DD-RSH-CAM run on AlGaWO6 (P-31c) finished: calculated lowest direct bandgap = 4.979 eV
HSE06 run on IrCu5 (R32, No. 155), (10-10) in-plane biaxial strain of -2.25%, no out-of-plane cell relaxation finished: calculated band-gap energy = 0.00 eV
PET-MAD-S 1.6 (machine-learned potential) run on V2C (P-3m1) finished: GH = 116.6 GPa, modulus of elasticity (Hill average) = 295.9 GPa, C11 = 459.9 GPa, C12 = 87.49 GPa, C13 = 93.23 GPa, C33 = 450.9 GPa
PBEsol run on SnSiC4P8 (P-43m, No. 215) finished: atomic volume = 59.6 Å³/atom
HSE06+D3(BJ) run on TiSn2NbTe8 (P3m1, No. 156) finished: E_f = -0.35 eV/atom
SOGGA11 run on La4CoBiSb (Amm2, No. 38), uniaxial strain ε = +1.5% along [100] finished: N(E) within ~0.2 eV of EF = 0.704 states/eV per atom
PET-OMat-S (machine-learned potential) run on SrCa4Ag5 (P4/mmm, No. 123), (001)-plane biaxial strain: -0.5% finished: atomic volume = 26.6 Å³/atom
SOGGA run on FePt2B (Pnma) finished: magnetic moment = 0.70 Bohr magnetons per atom
HSE06+D3 run on ScSb3Se4TeS (Pm, No. 6), under 4.5 GPa pressure finished: calculated lowest direct bandgap = 0.775 eV
LDA run on Y2RePt3Si4 (P-4m2, No. 115) finished: calculated band-gap energy = 0.00 eV
PBEsol run on Fe4Ir (I4/m, No. 87), (100)-plane biaxial strain: +2.4% finished: atomic volume = 12.1 Å³/atom
MS-PBEl run on Ba2IrCuAl4 (Amm2, No. 38) (remark: doubtful: it includes the strain energy of another functional's geometry) finished: E_f = -0.42 eV/atom
HSE06 run on Mo3Sb (Pm-3n, No. 223), (001)-plane biaxial strain: +3% finished: N(E) within ~0.2 eV of EF = 0.416 states/eV per atom
MACE-MPA-0 (machine-learned potential) run on UNiSb (P6_3/mmc, No. 194) finished: E_f = -0.27 eV/atom
HSE06 run on HgZn4S3Se2 (Imm2, No. 44), (100) in-plane biaxial strain of +2.4%, no out-of-plane cell relaxation finished: calculated lowest direct bandgap = 1.781 eV, energy relative to the unstrained structure = 11.51 meV atom⁻¹, direction-averaged in-plane stress σip (positive for tension) = 3.410 GPa
HISS run on 1T-SiTe2 (P-3m1), -3% uniaxial strain along [11-20] finished: calculated band-gap energy = 0.00 eV
HSE06 run on CrB-type WB, (001)-plane biaxial strain: -1.2% finished: N(E) within ~0.2 eV of EF = 0.299 states/eV per atom, Fermi velocity averaged over the Fermi surface = 8.380 10⁵ m/s, energy relative to the unstrained structure = 6.332 meV atom⁻¹, direction-averaged in-plane stress σip (positive for tension) = -8.316 GPa
HSE06+D3 run on C8H10 (Pbca, No. 61), (100) in-plane biaxial strain of -4.5%, no out-of-plane cell relaxation finished: calculated lowest direct bandgap = 7.023 eV
r2SCAN run on RuWO5 (Amm2, No. 38), (100)-plane biaxial strain: +1.5% finished: longest Ru bond length in the first coordination shell = 2.119 Å, strain along the (100) plane normal = -0.164 %
MS-PBEl run on NaBaCdSb (P4/nmm, No. 129) (remark: doubtful) finished: N(E) within ~0.2 eV of EF = 0.363 states/eV per atom
PBEsol run on MgZnHfO4 (Cm, No. 8) finished: median photon energy of the optical transitions = 8.751 eV
r2SCAN run on MnCo3Fe2Ni2 (P-4m2, No. 115) (remark: not the ground state; doubtful; without LO-TO splitting) finished: ω_max(Γ) = 310 cm⁻¹
r2SCAN run on Ti6ScInN2 (P4/mmm, No. 123) (remark: doubtful: the average over energy may be far from the value at the Fermi level itself, and can even change the other way) finished: N(E) within ~0.2 eV of EF = 0.765 states/eV per atom
MACE-MPA-0 (machine-learned potential) run on CaMgAg2Au3 (C2, No. 5) finished: atomic volume = 20.2 Å³/atom